Calculated properties

When monoclinic AgAlSSe (Cc) is calculated with SCAN, the theoretical band gap is 2.04 eV. We ran rSCAN on trigonal MoN2Nb (P-3m1) (-4.5% [0001] uniaxial strain) and found that its electronic density of states near the Fermi level (within about 0.2 eV) is 0.388 states/eV per atom and its average band velocity magnitude at EF is 6.009 10⁵ m/s. When tetragonal Al3GdLi (I4mm) is calculated with PW91, the maximum site-projected spin moment is 7.001 μ_B. When tetragonal ordered Ti0.5Zr0.5N (P4/mmm) (under an applied pressure of 2 GPa) is calculated with PBEsol+SOC, the theoretical band gap is 0.00 eV. When trigonal ordered Ga0.5Al0.5N (P3m1) (under an applied pressure of 5 GPa) is calculated with HSE06@PBE, the theoretical min. direct gap is 4.310 eV. We ran PBE+U on tetragonal Co2O9P2V (I4cm) and found that its lattice parameter a is 9.081 Å and its cell length c is 9.116 Å. When 1T-tantalum(IV) sulfide is calculated with LDA, the frequency of the lowest Γ-point optical mode (negative values denote imaginary frequencies) is 231.6 cm^-1. When tetragonal BiSbTl2 (P4/mmm) is calculated with r²SCAN, the electronic density of states near the Fermi level (within about 0.2 eV) is 0.471 states/eV per atom and the average band velocity magnitude at EF is 6.743 10⁵ m/s. We ran LDA on hexagonal HSeY (P-6m2) ((0001) plane strained biaxially by +1%) and found that its theoretical band gap is 1.22 eV. We ran PBE on rhombohedral GeO6SnZn2 (R3) and found that its electron effective mass m* is 0.18 mₑ. When tetragonal ordered Mg0.5Zn0.5Cl2 (P-4m2) (+1% [110] uniaxial strain) is calculated with r2SCAN+D3(BJ) (remark: doubtful), the cell length c is 10.37 Å. When monoclinic GaN2Y (Cm) is calculated with PBEsol, the electron effective mass m* is 0.28 mₑ.